At the DFT (PBEsol) level, ordered Cs₀.₅Rb₁.₅PtBi₂ (Amm2, no. 38) shows a ΔE_f of -0.3 eV/atom.

At the r2SCAN meta-GGA level, CuHg2GaSe2S2 (Cm) (2 + 2 superlattice) shows a ΔE_f of -0.4 eV/atom.

At the r2SCAN meta-GGA level, TaTiMn4B2 (Amm2) (1 + 1 superlattice) (remark: doubtful: it includes the strain energy of another functional's geometry) shows a ΔE_f of -0.3 eV/atom.

At the PET-OMat-S (machine-learned potential) level, Nb₃Ti₂Mo₂ intermetallic (R3̄m, no. 166) shows a ΔE_f of -0.1 eV/atom.

According to PET-OMat-S (machine-learned potential), barium silver zinc germanide (BaAg₂ZnGe) (Imm2, no. 44) (remark: doubtful: it relaxed to a cell whose proportions differ from the given one's by over 8%) has a ΔE_f of -0.2 eV/atom.

At the r2SCAN meta-GGA level, ordered K₀.₅Rb₀.₅GdSeS (Pm, no. 6) (2 + 2 superlattice) (remark: doubtful: it includes the strain energy of another functional's geometry) shows a ΔE_f of -2.1 eV/atom.

At the DFT (PBEsol) level, Zn2VS4 (I-4) shows a ΔE_f of -0.7 eV/atom.

According to r2SCAN meta-GGA, NbMoRu₂Co₂ intermetallic (P3̄m1, no. 164) (2 + 2 superlattice) has a ΔE_f of -0.1 eV/atom.

According to DFT (PBEsol), PtAuAg₂ intermetallic (R3̄m, no. 166) (4 + 4 superlattice) has a ΔE_f of 0.0 eV/atom.

According to rSCAN, CsK2Au3As2 (R-3m) (remark: doubtful: it includes the strain energy of another functional's geometry) has a ΔE_f of -0.6 eV/atom.

At the PET-OMAD-S (machine-learned potential) level, hafnium iridium palladium silicide (Hf₂IrPdSi₂) (Pmc2₁, no. 26) (1 + 1 superlattice) shows a ΔE_f of -1.1 eV/atom.

According to DFT (PBEsol), Ti₃NbCu₂ intermetallic (P4/mmm, no. 123) has a ΔE_f of 0.0 eV/atom.